Simulation summary

At the r²SCAN+rVV10 level, a ferroelectric o-phase (Pca21) Hf0.5Zr0.5O2 (001) layer between two grounded O-terminated RuO2 (100) contacts (8 cation planes thick, ordered alloy, rutile RuO2 strained to fit the film, abrupt single-domain model, polarization counted from cubic fluorite, with 1 O removed for each outermost cation at its top interface, polarized away from the top interface) (remark: not checked against measurements; an electrode reconstructed; sensitive to spin) shows an electric displacement field in the film's middle of 50.1 μC/cm².
At the r²SCAN+rVV10 level, a short-circuited Au(001)/PbTiO3(001)/Au(001) capacitor with a tetragonal P4mm film (17 cation planes, TiO2 termination, fcc Au electrodes adopting the film's in-plane lattice, abrupt single-domain model) (remark: not checked against measurements; the electrode is strained by up to 5.7%; sensitive to the k-mesh; a band edge is near the Fermi level in r2SCAN+rVV10, so carriers may spill into the film) shows an electric displacement field in the film's middle of 73.9 μC/cm².